Calculated properties

transition-state theory on HSE06-D3(BJ)//r²SCAN+rVV10 gives bis(1-dimethylamino-2-propoxo)nickel adsorbed on a full inhibitor layer of (dimethylamino)trimethylsilane (bound by SiMe3(NMe2) + H* → SiC3H9* + C2H7N; 2.8 per nm²), less one molecule per cell, on amorphous SiO2 with 4.1 OH per nm² (1.45 nm² cell, gas at 10 Pa) (remark: not checked against measurements; one patch of a glass that a learned potential made; the slab has a lower form; with estimated vibrations) a common logarithm of the fraction of sites occupied by the intact molecule at equilibrium at 250 °C, disregarding reactions of -6.6. transition-state theory on optB88-vdW//r²SCAN+rVV10 gives (1,3-cyclohexadiene)(p-cymene)ruthenium adsorbed on a full inhibitor layer of acetylacetone (enol) (bound by Hacac → C5H7O2* + ½ H2; 3.4 per nm²) on pristine TiN(100) (1.78 nm² slab cell, gas phase at 10 Pa) (remark: not checked against measurements; its electronic state is in doubt; with estimated vibrations) a common logarithm of the fraction of sites occupied by the intact molecule at equilibrium at 250 °C, disregarding reactions of -6.7. transition-state theory on optB88-vdW//r²SCAN+rVV10 gives HfCl4 adsorbed on a full inhibitor layer of butyl(dimethylamino)dimethylsilane (bound by SiMe2(nBu)(NMe2) + H* → SiC6H15* + C2H7N; 2.5 per nm²) on non-crystalline HfO$_2$ with 6.7 surface OH groups per square nanometer (1.19 nm² slab cell, gas phase at 10 Pa) (remark: not checked against measurements; one patch of a glass that a learned potential made; with estimated vibrations) a common logarithm of the fraction of sites occupied by the intact molecule at equilibrium at 250 °C, disregarding reactions of -6.7. transition-state theory on r²SCAN+rVV10 gives bis(ethylcyclopentadienyl)ruthenium adsorbed on a full inhibitor layer of (dimethylamino)dimethyl(octyl)silane (bound by SiMe2(nOct)(NMe2) → SiC12H28N* + ½ H2; 1.9 per nm²) on bare Ru(0001) (1.57 nm² cell, gas at 10 Pa) (remark: not checked against measurements; the inhibitors move aside, over an unknown barrier; with estimated vibrations) a common logarithm of the fraction of sites occupied by the intact molecule at equilibrium at 250 °C, disregarding reactions of -5.1.